Q: What does GFN1-xTB (tight binding) give for SiGe (P3m1) (+1.2% biaxial strain in the (0001) plane)?
A: The strain energy per atom is 3.238 meV/atom and the half-trace of the in-plane stress tensor (compression negative) is 1.839 GPa.

Task: estimate the DFT (PBE) result for ZrTi2GeO8 (P2) (+1.5% uniaxial strain along [010]).
Answer: longest Zr bond length in the first coordination shell 2.130 Å and average transverse strain -0.579 %

Q: What does DFT (PBEsol) give for barium nitridoborate (P212121) (+2.4% (001) biaxial strain, out-of-plane dimension fixed)?
A: The half-trace of the in-plane stress tensor (compression negative) is 2.959 GPa.

Q: What does MS2 give for GaAlSb2 (Pmc21) ([100], [010] shear strain component = +3.6%)?
A: The calculated minimum direct band gap is 0.607 eV.

Q: What does DFT (PBE) give for an ultrathin sheet of Ba3SnO4 (uniaxial strain of +2% parallel to the shortest primitive vector) (remark: doubtful)?
A: The IP is 3.45 eV.

Q: What does DFT (PBE) give for Ge2ZrHfO6 (P4/mmm) (remark: without LO-TO splitting)?
A: The ω_max(Γ) is 780 cm^-1.

Task: estimate the PBE+U result for Y2Zn2MnO7 (P-421m).
Answer: a-axis length 7.613 Å and cell length c 5.401 Å

Q: What does PBE0@PBE give for an ultrathin sheet of aluminum nitride (uniaxial strain of -0.8% parallel to the shortest primitive vector)?
A: The calculated minimum direct band gap is 5.580 eV.